Simulation summary

Sr2RuCuZn6 in C2/m; MS-B86bl (remark: doubtful: it includes the strain energy of another functional's geometry); ΔE_f -0.12 eV per atom